| Compound | Space group | System | Theory | Remark | Result |
|---|---|---|---|---|---|
| Ag₁₂SrBa₂ | Fmmm | - | MACE-MPA-0 (machine-learned potential) | - | E_form -0.15 eV atom⁻¹ |
| Pd₃Mn₂ | I4/mmm | (001) surface, 15.5 Å thick film | hybrid DFT (HSE06) | not the ground state; doubtful: it includes the strain energy of another functional's geometry | surface formation energy 1.25 J/m2 |
| NiZrSi₂ | Cmcm | (001) surface, 3.8 Å thick film | DFT (PBEsol) | - | surface formation energy 1.79 J/m2 |
| InSbSe | Cm | sheet, 1 layer | r2SCAN+D3(BJ) | doubtful | conduction band minimum below the vacuum level 3.69 eV |
| PdRu₃Sc₄ | P4/mmm | neutral V_Ru center (site 2 of 3), 32-atom host supercell, chemical potentials taken from the elemental phases | PET-MAD-S 1.6 (machine-learned potential) | - | energy of formation 0.91 eV |
| Y2PTe | P63/mmc | (11-20) surface, 4.1 Å film | hybrid DFT (HSE06) | - | calculated Eg 0.00 eV |
| CoTi₅ | P6₃/mmc | neutral V_Co center, 36 atoms per supercell | hybrid DFT (HSE06) | doubtful: the average over energy may be far from the value at the Fermi level itself, and can even change the other way | DOS within ~0.4 eV of EF 0.869 states/eV per atom |
| Ni2Zr3Ge4 | C2/m | (010) surface, 4.0 Å film | DFT (r2SCAN) | - | calculated Eg 0.00 eV |